Calculated properties

Task: estimate the r²SCAN ΔSCF on r²SCAN+rVV10 geometries result for a C atom (bonded to 3 H and C) of intact adsorbed acetic acid on hydroxylated hexagonal La2O3(0001), with 10.0 OH per nm² (coverage 0.83 per nm²) (remark: not checked against measurements; one of several forms of this termination; the surface is metastable, as it has a lower form; at best metastable, as a reacted form is lower; a bond of the surface opens; a little less sure, as it converged slowly).
Answer: C 1s binding energy shift relative to C bonded to 3 H and C in gas-phase AcOH -2.61 eV and core-hole screening contribution to the C 1s binding energy shift with respect to C bound to 3 H and another C in gaseous AcOH -1.36 eV

Q: What does DFT (PBEsol) give for a perovskite cell of 8 BaZrO3 units with co-substitution of 1 Zr by Sc and 1 O by F (lowest arrangement found, stress-free, space group Pm) (remark: not checked against measurements; its symmetry isn't settled)?
A: The lowest zone-center optical phonon frequency of the 40-atom cell without LO-TO splitting is 22 1/cm and the ω_max(Γ) (optical modes, 40-atom cell, no LO-TO splitting) is 785 1/cm.

Q: What does HSE06 on r²SCAN geometries give for an O atom (bonded to 4 Zn; 3.44 Å from the defect) at an O vacancy (charge 0; the missing O was bonded to 1 Ga and 3 Zn; nearest metals Zn at 1.4 Å, Ga at 1.6 Å, Zn at 2.4 Å, Zn at 2.6 Å and Zn at 3.3 Å) in a-InGaZnO (In:Ga:Zn = 1:3:6) (remark: such values missed their lab check; a learned potential made the glass; includes a lasting rearrangement of the glass)?
A: The oxygen-17 quadrupolar coupling C_Q is -1.85 MHz.

Task: estimate the r²SCAN+rVV10 on r²SCAN geometries result for cleavage on the (111) plane of cubic Ni3Si (Pm-3m, cubic) (L12 structure, cut between atomic planes 2.00 Å apart, with Ni and Si outermost on both sides) (remark: not checked against measurements; r2SCAN probably overstates the clean faces' magnetism).
Answer: Griffith work of fracture after relaxation in a 1×1 in-plane cell (both fracture surfaces together) 4.95 J/m^2, rigid decohesion energy (sum over both surfaces, no relaxation) 4.98 J/m^2 and σ_max of the rigid traction–separation curve (estimated at the r²SCAN peak position) 35.2 GPa

Task: estimate the RPBE result for diffusion of the pair of substitutional Cu and a vacancy on Ta sites along the (10-13) twin boundary in WC-type TaN (remark: not checked against measurements; not relaxed in its magnetic state).
Answer: lowest-direction migration energy relative to bulk -0.71 eV and migration barrier in the easiest direction minus the bulk's, plus the segregation energy -3.40 eV

Task: estimate the HSE06 hybrid DFT result for the Zr-Be pair (ZrAl–BeAl) in AlN (charge +1, spin 1/2, about C1 symmetry, nucleus: N with 3 Al at 1.88 to 1.89 Å, with the most spin).
Answer: ¹⁴N A-tensor eigenvalue of smallest magnitude -13.0 MHz, ¹⁴N HFC principal value A_ii (second largest in magnitude) -13.0 MHz, largest-magnitude principal value of the ¹⁴N hyperfine tensor 93.6 MHz and core spin-polarisation contribution to the ¹⁴N Fermi contact term -35.3 MHz

Task: estimate the r2SCAN meta-GGA result for interstitial Zn near the interface of amorphous Al2O3 on amorphous InGa3Zn2O8 (5.8 Å into the amorphous InGa3Zn2O8 from interface 1, bonded to 3 O at charge +2) (remark: one site in one model; shallow levels aren't counted).
Answer: stable charge q between the valence and conduction band edges of a-InGa3Zn2O8 2 e

Task: estimate the HSE06 hybrid DFT result for the Sc-Nb pair (ScHf–NbHf) in monoclinic HfO2 (P21/c, monoclinic) (charge +1, spin 1/2, about C1 symmetry, nucleus: Hf with 7 O at 2.05 to 2.23 Å, 2.23 Å from the atom with the most spin) (remark: the isotropic part lacks core polarization).
Answer: ¹⁷⁷Hf principal hyperfine coupling constant (smallest in magnitude) -14.8 MHz, ¹⁷⁷Hf A-tensor eigenvalue of intermediate magnitude -15.6 MHz and hafnium-177 hyperfine interaction tensor eigenvalue farthest from zero -17.0 MHz

Task: estimate the binary-encounter-Bethe (BEB) theory on G0W0 levels//ωB97X-D3(BJ) result for gaseous BMe2(NEtMe) (name: (ethylmethylamino)dimethylborane) (remark: not checked against measurements).
Answer: total ionization cross section at an incident electron energy of 70 eV 19.8 Å², total ionization cross section at an incident electron energy of 100 eV 19.2 Å², total ionization cross section at an incident electron energy of 200 eV 15.1 Å², total ionization cross section at an incident electron energy of 500 eV 8.78 Å² and total ionization cross section at an incident electron energy of 1000 eV 5.30 Å²

Task: estimate the r²SCAN+rVV10 result for the etch step (*Ge)2GeF2 + Br(g) → (*Ge)GeBrF2 + *Ge• (Br• breaking the Ge-Ge back bond; once the site has reacted with 1 F2) on Ge(111) with a full layer of F, one on each top Ge atom (1.25 nm² cell) (remark: an adsorbed atom starts beneath the surface; its electronic state is in doubt; without the halogen atom's spin-orbit coupling).
Answer: reaction ZPE change, ΔZPE_rxn (product minus separated reactants) 0.01 eV

Q: What does DFT (PBEsol) give for polar orthorhombic HfO2 (space group Pca2_1) with 6.25% of the cations replaced by Y and 6.25% by Ta ((001) film at 0% biaxial strain, one quasi-random Hf28Y2Ta2O64 cell, uniform polarization reversal with oxygen crossing the cation planes, through Pbcm) (remark: the same calculation in r2SCAN+rVV10 missed its lab check; real films switch at far lower fields)?
A: The intrinsic E_c from the steepest slope of the path (forward) is 18.3 MV/cm and the theoretical intrinsic coercivity from the steepest slope of the polarization-reversal path, backward is 18.3 MV/cm.

Task: estimate the LAK on r²SCAN geometries result for an O atom (bonded to 3 Ga; 2.49 Å from the defect) at an O vacancy (charge +2; the missing O was bonded to 2 Ga and 1 Zn; nearest metals Ga at 1.8 Å, Zn at 2.3 Å, Ga at 2.4 Å, Ga at 3.1 Å and Ga at 3.1 Å) in amorphous Ga-Zn oxide (Ga:Zn = 2:1) (remark: such values missed their lab check; a learned potential made the glass).
Answer: oxygen-17 quadrupolar coupling C_Q 4.28 MHz

Q: What does optB88-vdW on rev-vdW-DF2 geometries give for an ordered monolayer of the thiol C12H26S (R-SH → RS* + H*, R = dodecyl, H* on a surface anion) on bare β-Ga2O3(010) (remark: this kind of calculation missed its lab check; at one density or more, includes a rearrangement of the surface)?
A: The most stable coverage by energy per molecule (among 1.46, 2.91 and 4.37) is 1.46 molecules/nm².

Q: What does r²SCAN on r²SCAN+rVV10 geometries give for a vacuum-separated ZrO2 (101) slab containing 8 cation planes and constructed from the tetragonal structure (space group P42/nmc) (indexed on a 3.6 × 3.6 × 5.2 Å cell, with 4 × (O replaced by 2 F) on each face per 45 Å² cell) (remark: not checked against measurements; it may have no barrier to the lower form; only metastable)?
A: The magnitude of the vacuum-level offset between the two faces is 0.85 eV.

Q: What does HSE06-D3(BJ)//r²SCAN+rVV10 with a CCSD(T) cluster correction give for the etch step (*C)3Si• + CH2F2(g) → (*C)3SiF + CH2F(g) (the dangling bond taking F from CH2F2) on (0001)-oriented 4H-SiC in which every outermost silicon atom carries one hydrogen atom (0.98 nm² cell) (remark: this method missed its lab check on barriers; on the hexagonally stacked one of this polytype's two terraces; semilocal DFT tends to lower or remove radicals' barriers)?
A: The activation barrier relative to the adsorbed reactants is 1.18 eV, the transition-state energy relative to the separated reactants is 1.05 eV, the reverse barrier height measured from the adsorbed product state is 2.75 eV and the overall E_a (max. rise from any state to a later one, incl. desorption) is 1.18 eV.

Task: estimate the r²SCAN ΔSCF on r²SCAN+rVV10 geometries result for an F atom (in C2F3; bonded to C; F-C 1.31 Å) of reacted hexafluorobutadiene (split into C2F3 (on N and Si), C2F2 (on N and Si) and F (on Si)) on clean β-Si3N4(0001) surface (coverage 0.67 per nm²) (remark: not checked against measurements; the surface is metastable, as it has a lower form; other products may be lower; less sure, as electrons probably drifted into a level that the hole pulls down).
Answer: F 1s chemical shift referenced to F bonded to C in gas-phase C4F6 (F–C 1.35 Å) -0.14 eV and final-state (screening) part of the F 1s shift (relative to F bonded to C in gaseous C4F6, F-C 1.35 Å) -1.97 eV

Q: What does harmonic transition-state theory on RPBE//rev-vdW-DF2 give for the surface reaction NH3* → NH2* + H* over Ru(10-15) in the presence of 1.8 adsorbed acac groups per nm² (1.69 nm² cell, acac: acetylacetonate)?
A: The log10 of the forward rate constant in s⁻¹ at 200 °C is 1.1, the log10 of the forward rate constant in s⁻¹ at 300 °C is 3.1, the log10 of the forward rate constant in s⁻¹ at 400 °C is 4.6 and the common logarithm of the rate constant of the back reaction in s⁻¹ per site, at 300 °C and unit coverages is 1.3.

Task: estimate the r²SCAN+rVV10 result for a C atom (bonded to H, 2 C and Mg; one of 5 alike) of adsorbed MgCp2 (with a ligand detached from its metal) on bare (110) face of NiAl (coverage 1.08 per nm²) (remark: partly dissociated, with a bond stretched by over 18%).
Answer: C–H bond length 1.08 Å, shortest C–C bond 1.41 Å, C-C bond length (max) 1.42 Å, C–Mg bond length 2.40 Å and height relative to the topmost heavy atom of the surface before adsorption 3.9 Å

Q: What does rev-vdW-DF2 give for the reaction Ni(iPr-amd)2* + H* → Ni(iPr-amd)* + HiPr-amd* on Al-terminated Ni2Al3(10-11) (HiPr-amd: N,N'-diisopropylacetamidine, iPr-amd: N,N'-diisopropylacetamidinate) (remark: this method puts whole depositions too far uphill)?
A: The reaction energy at infinite separation of the adsorbed species is -0.66 eV.

Task: estimate the HSE06 hybrid DFT result for a substitutional vanadium impurity at the Ti site in anatase TiO2 (I41/amd, tetragonal) (net spin 0 μB at charge +1 and 1 μB at charge 0) (remark: such values missed their lab check).
Answer: Franck–Condon energy E_FC in final charge state +1, from the ground-state geometry of initial charge state 0 0.93 eV, S_HR in charge state +1, from the geometry of charge state 0 19, effective phonon energy at charge +1, +1/0 configuration coordinate 43 meV, Franck–Condon energy E_FC in final charge state 0, from the ground-state geometry of initial charge state +1 1.16 eV, S_HR in charge state 0, from the geometry of charge state +1 24 and effective phonon energy at charge 0, +1/0 configuration coordinate 42 meV

Task: estimate the r2SCAN meta-GGA result for interstitial chlorine in amorphous indium gallium zinc oxide (In:Ga:Zn = 3:1:1) (remark: a learned potential made the glass; not checked against measurements; a lower hop is often missed; one hop doesn't show how mobile it is).
Answer: standard deviation over sites of the lowest single-hop barrier for Cl migration, charge -1 0.47 eV

Q: What does LC-ωPBE-D3(BJ)/SMD//B3LYP-D4 give for the aqueous cleavage of the Ge-N bond of Ge(OH)3-NHGeH3 (a cluster model of germanium oxynitride) by water (3 further explicit waters, in pure water, an alternative to the lowest path found, associative path) (remark: this method missed its lab check)?
A: The ΔG‡ at 25 °C (maximum rise in G from the reactants or any prior minimum) is 61.2 kJ/mol.

Task: estimate the BEEF-vdW on rev-vdW-DF2 geometries result for an ordered monolayer of the phosphonic acid C18H39O3P (R-PO(OH)2 → RPO3H* + ½ H2, R = octadecyl) on (111) face of bare platinum (5 molecules per nm², 1 per cell) (remark: not checked against measurements; includes a rearrangement of the surface).
Answer: average reaction energy per adsorbate (uncoated surface and gas as reference, negative = favourable) -1.16 eV

Q: What does TASK on r²SCAN geometries give for 4H-SiC:V (P63mc, [V] = 3.0×10²¹ cm⁻³, 6.25% of Si sites) (periodic array of neutral dopants, site beside 4 C (quasi-cubic), at the undoped r2SCAN lattice, no spin-orbit coupling) (remark: not checked against measurements)?
A: The average energy above E_V of the second-lowest majority-spin V d-derived level in the CB is 5.09 eV, the lower band edge of the next-to-lowest majority-spin V d level inside the conduction band, above E_V is 4.26 eV, the highest energy of the second majority-spin V d-like level from the bottom in the conduction band above the top of the valence band is 5.87 eV, the occupation of the second-lowest resonant V d level in the conduction band, spin-majority channel is 0.0 % and the fraction on the vanadium atom of the second-lowest majority-spin V d level in the conduction band is 33 %.

Task: estimate the RPBE//r²SCAN+rVV10 result for the reaction O-H* + O-AlBr2* → (O)2AlBr* + HBr (later ligand exchange; following O-H* + AlBr3 → O-AlBr2* + HBr; the grafted Al is bonded to one O and one OH of the surface) on non-crystalline SiO2 with 4.1 surface OH per nm² (1.45 nm² cell) (remark: r2SCAN+rVV10 missed its lab check on barriers; one patch of a glass that a learned potential made).
Answer: energy barrier 1.24 eV

Q: What does PBEsol on HSE06 geometries give for a substitutional Ru impurity at the Ge site (RuGe) in rutile GeO2 (P42/mnm, tetragonal) (charge 0, spin 1, about D2h symmetry, nucleus: O with 3 Ge at 1.87 to 1.92 Å, 3.46 Å from the atom with the most spin, mean of 4 alike)?
A: The a_iso(¹⁷O) is -2.17 MHz, the ¹⁷O dipolar hyperfine coupling T (A∥ = a_iso + 2T) is -0.35 MHz, the nuclear quadrupole coupling constant of ¹⁷O is 7.77 MHz and the Voronoi atomic spin population ρ is 0.004 electrons.

Task: estimate the HSE06-D3(BJ)//r²SCAN+rVV10 result for the reaction Sn* + PMe3(g) → Sn(PMe3)* at a top Sn atom (originally bonded to 5 O and 1 F) on rutile-structured SnO2(110) after surface fluorination to 9.3 F/nm² (1.29 nm² cell) (remark: not checked against measurements; a state may be metastable; sensitive to the slab's thickness).
Answer: ΔE_uptake of the ligand -0.49 eV

Q: What does PBEsol with a finer k-mesh on r²SCAN+rVV10 geometries give for a ferroelectric o-phase (Pca21) HfO2 (001) layer between two grounded W (110) contacts (8 cation planes thick, bcc W strained to fit the film, abrupt single-domain model, polarization counted from cubic fluorite, with 1/2 O removed for each outermost cation at its top interface, at the top electrode) (remark: the same calculation in r2SCAN+rVV10 missed its lab check; includes any change in the interface's bonding)?
A: The electron barrier change ΔΦ_n upon polarization switching (away from the electrode minus toward it) is 0.32 eV.

Q: What does r²SCAN+rVV10 give for Cd-doped layered hexagonal ZnO (25% of cation sites, layers held flat) (clamped to the wurtzite phase's (0001) plane at +2% biaxial strain, one quasi-random Zn36Cd12O48 cell)?
A: The average Bader charge per Zn atom is 1.30 e, the average Bader charge per Cd atom is 1.23 e and the average Bader charge per O atom is -1.28 e.

Task: estimate the PBE0-D3(BJ)/SMD//B3LYP-D4 result for aqueous-phase Si–Cl bond breaking induced by the HF2⁻ ion in Si(SiH3)3–Cl (model cluster for halogen-etched silicon) (4 further explicit waters, etchant at 1 mol/L, associative path) (remark: this method missed its lab check; the change with temperature is unreliable; rough, as its top isn't a saddle).
Answer: log10 of the pseudo-first-order Eyring rate constant per bond in s⁻¹ at 80 °C and 1 mol/L etchant 7.0

Q: What does r2SCAN meta-GGA give for diffusion of the Si self-interstitial along the coincidence interface of Si-terminated NiSi2(111) with N-terminated TiN(111) (matched at 7:12 surface cells, rotated by 10.9°, TiN strained by -2.8% and -2.8%) (remark: this method missed its lab check; an idealized interface)?
A: The migration barrier along [-101] is 1.51 eV and the migration barrier along [1-21] is 1.51 eV.

Q: What does DFT-LDA give for an SnS-type monolayer of GeSe (at +4% strain along the armchair axis with the other axis held, in a form that is relaxed from a start with the two planes slid opposite ways, and the metals close together between the chalcogens, on the polar form's lattice) (remark: not checked against measurements)?
A: The energy relative to the polar phase is 65.27 meV per 4-atom cell.